Simulation summary

Q: What does r2SCAN+rVV10 give for monoclinic VSn₇Hg₈Ag₁₆Se₈S₂₄ (Cm)?
A: The shear modulus is 12 GPa and the Young's modulus is 34 GPa.

Q: What does r2SCAN give for orthorhombic chromium phosphide (CrP) (Pnma)?
A: The shear modulus is 93 GPa and the Young's modulus is 205 GPa.

Task: estimate the r2SCAN+rVV10 result for orthorhombic Sc₄Se₃S (Cmmm).
Answer: shear modulus 49 GPa and Young's modulus 125 GPa

Task: estimate the r2SCAN+rVV10 result for hexagonal zirconium tin carbide (Zr₅Sn₃C) (P6₃/mcm).
Answer: shear modulus 80 GPa and Young's modulus 197 GPa